Computed values

crystal  symmetry  functional  result
Cs5CrCl8  Cmmm  r2SCAN+U+rVV10  mean Cs Bader volume 38.8 Å3; mean Cr Bader volume 9.3 Å3; mean Cl Bader volume 34.3 Å3
TaLiNa₂Se₄  No. 111  r2SCAN+rVV10  mean Na Bader volume 11.2 Å3; mean Li Bader volume 3.9 Å3; mean Ta Bader volume 16.3 Å3; mean Se Bader volume 47.4 Å3
RuCsSe₂  No. 15  r2SCAN+rVV10  mean Cs Bader volume 37.0 Å3; mean Ru Bader volume 19.0 Å3; mean Se Bader volume 34.0 Å3
Ga₄Pt₆Ba  No. 187  DFT (r2SCAN)  mean Ba Bader volume 21.9 Å3; mean Pt Bader volume 19.9 Å3; mean Ga Bader volume 11.8 Å3
SrCa4Pd  Immm  DFT (r2SCAN)  mean Sr Bader volume 37.8 Å3; mean Ca Bader volume 33.0 Å3; mean Pd Bader volume 62.9 Å3
AuPt₄Ti₅  No. 123  DFT (r2SCAN)  mean Ti Bader volume 10.0 Å3; mean Pt Bader volume 21.1 Å3; mean Au Bader volume 21.8 Å3
GaCoMg₂Ba  No. 123  DFT (r2SCAN)  mean Ba Bader volume 29.9 Å3; mean Mg Bader volume 11.1 Å3; mean Co Bader volume 38.6 Å3; mean Ga Bader volume 28.0 Å3
Ni₇Ba₂F₁₈  No. 2  r2SCAN+U  mean Ba Bader volume 22.9 Å3; mean Ni Bader volume 8.7 Å3; mean F Bader volume 12.5 Å3
ZnPdLa₃  No. 12  DFT (r2SCAN)  mean La Bader volume 26.6 Å3; mean Pd Bader volume 29.4 Å3; mean Zn Bader volume 27.9 Å3
TaPaK₂O₆  No. 99  DFT (r2SCAN)  mean K Bader volume 17.4 Å3; mean Pa Bader volume 15.4 Å3; mean Ta Bader volume 9.5 Å3; mean O Bader volume 14.7 Å3
Y₃LaO₆  No. 5  DFT (r2SCAN)  mean La Bader volume 19.3 Å3; mean Y Bader volume 13.2 Å3; mean O Bader volume 16.5 Å3
AuTi₂B₂  No. 65  DFT (r2SCAN)  mean Ti Bader volume 9.1 Å3; mean Au Bader volume 21.5 Å3; mean B Bader volume 9.5 Å3
C₁₄H₁₆O₂  No. 4  r2SCAN+rVV10  mean C Bader volume 9.0 Å3; mean H Bader volume 6.3 Å3; mean O Bader volume 15.4 Å3
Tl₃B₁₂H₁₂Cl  No. 166  DFT (r2SCAN)  mean Tl Bader volume 31.1 Å3; mean B Bader volume 6.5 Å3; mean H Bader volume 9.4 Å3; mean Cl Bader volume 33.9 Å3
CaTl₃Li₃I₈  No. 166  r2SCAN+rVV10  mean Li Bader volume 4.3 Å3; mean Tl Bader volume 33.1 Å3; mean Ca Bader volume 14.6 Å3; mean I Bader volume 50.3 Å3
Ag₃AsSe₄  No. 31  r2SCAN+rVV10  mean Ag Bader volume 21.5 Å3; mean As Bader volume 18.1 Å3; mean Se Bader volume 28.5 Å3
La₅Si₃O₁₃  No. 176  DFT (r2SCAN)  mean La Bader volume 19.0 Å3; mean Si Bader volume 2.8 Å3; mean O Bader volume 15.1 Å3
ordered MgW₀.₅Mo₀.₅O₃  No. 14  r2SCAN+U  mean Mg Bader volume 5.0 Å3; mean W Bader volume 9.6 Å3; mean Mo Bader volume 12.3 Å3; mean O Bader volume 12.7 Å3
Cm(SO₄)F  No. 62  DFT (r2SCAN)  mean Bader volume per curium atom 16.7 Å3; mean S Bader volume 3.5 Å3; mean O Bader volume 15.7 Å3; mean F Bader volume 16.2 Å3
Pd₂FeTi  No. 123  DFT (r2SCAN)  mean Ti Bader volume 9.7 Å3; mean Fe Bader volume 12.5 Å3; mean Pd Bader volume 17.4 Å3
Ru₃ThSi₂  No. 191  DFT (r2SCAN)  mean Th Bader volume 21.1 Å3; mean Ru Bader volume 17.9 Å3; mean Si Bader volume 11.6 Å3
Pt₂Pd₆Mo  No. 12  DFT (r2SCAN)  mean Mo Bader volume 12.6 Å3; mean Pd Bader volume 14.7 Å3; mean Pt Bader volume 16.8 Å3
CoYBN  No. 129  DFT (r2SCAN)  mean Y Bader volume 12.6 Å3; mean Co Bader volume 11.6 Å3; mean B Bader volume 6.6 Å3; mean N Bader volume 14.0 Å3
Al₈Mn₄Ca  No. 139  DFT (r2SCAN)  mean Ca Bader volume 13.2 Å3; mean Mn Bader volume 17.9 Å3; mean Al Bader volume 15.3 Å3
Cd₂OSe  No. 122  DFT (r2SCAN)  mean Cd Bader volume 19.5 Å3; mean O Bader volume 15.1 Å3; mean Se Bader volume 32.2 Å3
NaLaS2  R-3m  r2SCAN+rVV10  mean Na Bader volume 9.6 Å3; mean La Bader volume 21.1 Å3; mean S Bader volume 34.9 Å3
ZrTl₂S₃  No. 11  r2SCAN+rVV10  mean Tl Bader volume 28.9 Å3; mean Zr Bader volume 12.7 Å3; mean S Bader volume 27.1 Å3
hungchaoite (MgB₄O₅(OH)₄·7H₂O)  -  r2SCAN+rVV10  mean Mg Bader volume 4.7 Å3; mean H Bader volume 1.7 Å3; mean B Bader volume 1.4 Å3; mean O Bader volume 16.8 Å3
Ta₂Al₂Sr₄Li₂ON₈  No. 14  DFT (r2SCAN)  mean Li Bader volume 3.2 Å3; mean Sr Bader volume 18.0 Å3; mean Al Bader volume 3.8 Å3; mean Ta Bader volume 12.3 Å3; mean O Bader volume 19.0 Å3; mean N Bader volume 19.0 Å3
K3AsSe3  P213  r2SCAN+rVV10  mean K Bader volume 22.3 Å3; mean As Bader volume 28.0 Å3; mean Se Bader volume 42.9 Å3
ZnCuPt₂  No. 225  DFT (r2SCAN)  mean Pt Bader volume 17.6 Å3; mean Cu Bader volume 10.0 Å3; mean Zn Bader volume 9.7 Å3
Pt₂Sc₃Y₂  No. 12  DFT (r2SCAN)  mean Y Bader volume 20.6 Å3; mean Sc Bader volume 16.8 Å3; mean Pt Bader volume 36.5 Å3